Computed values

| crystal | space group | case | theory | remark | result |
|---|---|---|---|---|---|
| beta-Si3N4 | P63/m | Re on Si's site, net spin 1 μB at charge -2 and 0 μB at charge -3 | HISS | one charge is never the lowest (negative U); such values missed their lab check | Franck–Condon relaxation energy in charge state -2 after a vertical transition from charge state -3 1.04 eV; S (q = -2, from the q = -3 geometry) 27; effective mode energy in charge state -2, one-dimensional -2/-3 configuration coordinate 32 meV; Franck–Condon relaxation energy in charge state -3 after a vertical transition from charge state -2 0.84 eV; S (q = -3, from the q = -2 geometry) 23; effective mode energy in charge state -3, one-dimensional -2/-3 configuration coordinate 30 meV |
| α-Al$_{2}$O$_{3}$ | R$\bar{3}$c | point defect C$_{\mathrm{i}}$, net spin moment: 0 μB for charge +2, 1 μB for charge +1, metastable defect configuration for charge +2 | hybrid DFT (HSE06) | the same atoms are lower as another defect; one charge is never the lowest (negative U); from an extrapolated curve; such values missed their lab check | Franck–Condon relaxation energy in charge state +1 after a vertical transition from charge state +2 5.03 eV; S (q = +1, from the q = +2 geometry) 85 |
| alpha-quartz O$_{2}$Si | - | point defect F$_{\mathrm{O}}$, net spin moment: 1 μB for charge 0, 0 μB for charge -1, metastable defect configuration for charge 0 | DD-r²SCAN | one charge is never the lowest (negative U); it has rearranged away from the named sites; such values missed their lab check | Franck–Condon relaxation energy in charge state 0 after a vertical transition from charge state -1 3.15 eV; Franck–Condon relaxation energy in charge state -1 after a vertical transition from charge state 0 3.18 eV |
| wurtzite GaN | P6$_{3}$mc | V$_{\mathrm{N}}$–Li$_{\mathrm{Ga}}$ center, overall spin moment 0 μB when the defect charge is +1, 1 μB when it is 0 | HISS | one charge is never the lowest (negative U); such values missed their lab check | Franck–Condon relaxation energy in charge state +1 after a vertical transition from charge state 0 1.04 eV; S (q = +1, from the q = 0 geometry) 43; effective mode energy in charge state +1, one-dimensional +1/0 configuration coordinate 22 meV; Franck–Condon relaxation energy in charge state 0 after a vertical transition from charge state +1 1.10 eV; S (q = 0, from the q = +1 geometry) 42; effective mode energy in charge state 0, one-dimensional +1/0 configuration coordinate 24 meV |
| diamond cubic Si | - | point defect Ta$_{\mathrm{i}}$, overall spin moment 3 μB when the defect charge is +2, 2 μB when it is +1 | hybrid DFT (HSE06) | the spin is unsure; such values missed their lab check | Franck–Condon relaxation energy in charge state +2 after a vertical transition from charge state +1 0.08 eV; S (q = +2, from the q = +1 geometry) 3.0; effective mode energy in charge state +2, one-dimensional +2/+1 configuration coordinate 27 meV; Franck–Condon relaxation energy in charge state +1 after a vertical transition from charge state +2 0.08 eV; S (q = +1, from the q = +2 geometry) 2.8; effective mode energy in charge state +1, one-dimensional +2/+1 configuration coordinate 29 meV |
| monoclinic HfO$_{2}$ | - | point defect Se$_{\mathrm{O}}$, 3-fold Hf-coordinated O site, mean distance 2.08 Å, total magnetic moment 0 μB for q = +6 and 1 μB for q = +5, metastable configuration for q = +5 | HISS | it has rearranged away from the named sites; one charge is never the lowest (negative U); an unsure charge correction; such values missed their lab check | Franck–Condon relaxation energy in charge state +6 after a vertical transition from charge state +5 2.35 eV; S (q = +6, from the q = +5 geometry) 45; effective mode energy in charge state +6, one-dimensional +6/+5 configuration coordinate 49 meV; Franck–Condon relaxation energy in charge state +5 after a vertical transition from charge state +6 1.55 eV; S (q = +5, from the q = +6 geometry) 57; effective mode energy in charge state +5, one-dimensional +6/+5 configuration coordinate 23 meV |
| GaInO$_{4}$Zn | P2/m | point defect V$_{\mathrm{Ga}}$, cation-ordered structure, total magnetic moment 1 μB for q = 0 and 0 μB for q = -1 | HISS | one charge is never the lowest (negative U); the same atoms are lower as another defect; such values missed their lab check | Franck–Condon relaxation energy in charge state 0 after a vertical transition from charge state -1 1.58 eV; S (q = 0, from the q = -1 geometry) 45; effective mode energy in charge state 0, one-dimensional 0/-1 configuration coordinate 32 meV; Franck–Condon relaxation energy in charge state -1 after a vertical transition from charge state 0 1.68 eV; S (q = -1, from the q = 0 geometry) 47; effective mode energy in charge state -1, one-dimensional 0/-1 configuration coordinate 33 meV |
| beta-Ga$_{2}$O$_{3}$ | C2/m | point defect C$_{\mathrm{O}}$, 3-fold Ga-coordinated O site, mean distance 1.91 Å, total magnetic moment 0 μB for q = +4 and 1 μB for q = +3, metastable configuration for q = +4 | hybrid DFT (HSE06) | it has rearranged away from the named sites; one charge is never the lowest (negative U); an unsure charge correction; such values missed their lab check | Franck–Condon relaxation energy in charge state +4 after a vertical transition from charge state +3 1.59 eV; S (q = +4, from the q = +3 geometry) 42; effective mode energy in charge state +4, one-dimensional +4/+3 configuration coordinate 34 meV; Franck–Condon relaxation energy in charge state +3 after a vertical transition from charge state +4 1.45 eV; S (q = +3, from the q = +4 geometry) 35; effective mode energy in charge state +3, one-dimensional +4/+3 configuration coordinate 37 meV |